DFT results

Task: estimate the r²SCAN result for In₃Ga₂Al₃P₈ [Cm] (+0.75% biaxial strain in the (001) plane).
Answer: distance from aluminum to the furthest atom in its first coordination sphere 2.428 Å and strain perpendicular to the (001) plane -0.433 %

Task: estimate the GGA-PBE result for Ni₂AlAs [Pmc2₁] (-3% biaxial strain in the (010) plane).
Answer: distance from aluminum to the furthest atom in its first coordination sphere 2.530 Å and strain perpendicular to the (010) plane 4.252 %

Q: What does GGA-PBEsol give for In₃Al₂P₃As₂ [Cm] (-1.5% biaxial strain in the (001) plane)?
A: The distance from aluminum to the furthest atom in its first coordination sphere is 2.446 Å and the strain perpendicular to the (001) plane is 1.365 %.

Q: What does GGA-PBE give for Fe₂AlB₂ MAB phase (+0.5% biaxial strain in the (100) plane)?
A: The distance from aluminum to the furthest atom in its first coordination sphere is 2.285 Å and the strain perpendicular to the (100) plane is -0.306 %.

Task: estimate the GGA-PBEsol result for CuAlO2 [Pna21].
Answer: distance from aluminum to the furthest atom in its first coordination sphere 1.790 Å

Q: What does GGA-PBEsol give for Sc₄Al₃N₇ [Immm] (+2.4% biaxial strain in the (001) plane)?
A: The distance from aluminum to the furthest atom in its first coordination sphere is 2.237 Å and the strain perpendicular to the (001) plane is -0.917 %.

Q: What does GGA-PBEsol give for InAlGa₂S₆ [Cm] (-1.5% uniaxial strain along [010])?
A: The distance from aluminum to the furthest atom in its first coordination sphere is 2.580 Å and the mean transverse normal strain is 0.473 %.

Task: estimate the GGA-PBEsol result for alumotantite (aluminium tantalate) (-0.8% biaxial strain in the (010) plane).
Answer: distance from aluminum to the furthest atom in its first coordination sphere 1.921 Å and strain perpendicular to the (010) plane 0.664 %

Task: estimate the GGA-PBEsol result for Ga₂Al₂SnO₈ [C2/m] (+2% biaxial strain in the (001) plane).
Answer: distance from aluminum to the furthest atom in its first coordination sphere 2.063 Å and strain perpendicular to the (001) plane -1.216 %

Task: estimate the GGA-PBE result for SrAl₂ZrO₆ [Imm2] (at 1.5 GPa).
Answer: distance from aluminum to the furthest atom in its first coordination sphere 2.053 Å and volume change -0.903 %

Task: estimate the GGA-PBE result for beta-GaAlO₃ [C2/m] (+3.6% biaxial strain in the (010) plane).
Answer: distance from aluminum to the furthest atom in its first coordination sphere 1.865 Å and strain perpendicular to the (010) plane -1.626 %

Task: estimate the GGA-PBEsol result for CoNiAl₂ [Cmmm] (+0.5% biaxial strain in the (001) plane).
Answer: distance from aluminum to the furthest atom in its first coordination sphere 2.925 Å and strain perpendicular to the (001) plane -0.567 %